Simulation summary

[MACE-MPA-0 (machine-learned potential)] W4MoSi10 (C2/m): average volume per atom = 13.5 Å³ per atom
[r2SCAN] SrAu2Sn2(010) (P2_1/m), film thickness 9.2 Å: workfunction = 3.92 eV
[LDA] NbRuRhAl, (110)-oriented film, ≈8 Å thick, Al → Ga substitution at the outermost Al sites: density of states within about 0.2 eV of the Fermi energy = 0.604 states/eV per atom
[r2SCAN] BaCa2LaNi (P4/mmm), neutral Ca-on-La antisite, 30-atom cell, from the pure elements: defect formation enthalpy ΔHf = 0.33 eV
[r2SCAN] NbCo3 (Fmmm): mass per unit volume = 9.225 g/cm3, mean nearest-neighbor separation = 2.553 Å, average distance from Co to its 12 nearest neighbors = 2.580 Å
[PET-MAD-S 1.6 (machine-learned potential)] NaSnF2Br(010) (P2_1/m), film thickness 4.0 Å: surface energy = 0.17 J/m2
[PBEsol+DMFT] Mn23C6 (Fm-3m), Fe substituting for Mn (3-fold site), 1 in 23: largest screened d-shell local moment in the paramagnetic phase = 1.080 Bohr magnetons, highest instantaneous on-site magnetic moment of the d electrons = 2.299 Bohr magnetons
[HSE06] Hg2Zn4SeTe5 (P3m1): a-axis length = 4.389 Å, c = 21.65 Å
[r2SCAN] Nb2W(001) (I4/mmm), film thickness 9.7 Å: workfunction = 3.85 eV
[HSE06] Zr2Co3Al (P6_3/mmc), Pt_Co, dopant: Pt, 16.7% (remark: doubtful: the average over energy may be far from the value at the Fermi level itself, and can even change the other way): density of states within about 0.4 eV of the Fermi energy = 0.534 states/eV per atom
[PBEsol] Y3Ni2Si2(010) (Immm), film thickness 8.1 Å: surface energy = 1.58 J/m2
[r2SCAN] Co3Al(11-20) (P-6m2), film thickness 6.4 Å: workfunction = 4.38 eV
[PBEsol+DMFT] Mn2CoAl (F-43m): largest screened d-shell local moment in the paramagnetic phase = 3.161 Bohr magnetons, highest instantaneous on-site magnetic moment of the d electrons = 3.416 Bohr magnetons
[vdW-DF3-opt2] Ti4Rh4AsP3 (P-43m): calculated band gap = 0.84 eV
[r2SCAN+rVV10] Al2B5N7 (Cm), V_Al^0, 70-atom supercell, referenced to the pure elements: defect formation enthalpy ΔHf = 8.03 eV
[r2SCAN] VMo3, (010) film, about 9 Å thick ({110} on the underlying cubic axes), with Nb for the outermost V (remark: doubtful): density of states within about 0.2 eV of the Fermi energy = 0.716 states/eV per atom
[r2SCAN] Mg2Sc2CoPd7Ga4 (Immm), close pair: shortest Co–Co distance = 3.065 Å
[r2SCAN+rVV10] Cs2Pt2NiSe4 (Fmmm): average volume per atom = 27.9 Å³ per atom
[HISS] CoNiCu2(11-20) (R3m), film thickness 6.2 Å: magnetization M = 0.72 μB per atom
[HSE06] U3As4 (I-43d), Nb_U, site fraction 1/12 (remark: doubtful: the cells may be in different spin or electronic states, so their differences needn't come from the stated change): density of states within about 0.4 eV of the Fermi energy = 0.217 states/eV per atom, spin polarization around the Fermi energy = 79.23 %, maximum atom-resolved spin moment = 1.988 Bohr magnetons
[PBEsol] Zr3TiNb2N6 (P1), V_Zr^0 (site 3 of 3), 24-atom supercell, referenced to the pure elements: defect formation enthalpy ΔHf = 2.82 eV
[PBEsol] Ca2ZrPbO6 (R3), Pb_Ca^0 (site 1 of 2), 40-atom supercell, referenced to the pure elements: defect formation enthalpy ΔHf = 4.46 eV
[r2SCAN] In4AlN2As3 (P1), N_i^0, 30-atom supercell: largest atomic shift in the host crystal = 0.611 Å
[r2SCAN] BaPd4BiP2 (P4/mmm), Pb_Bi, site fraction 1/4: substitution energy E_sub = -0.12 eV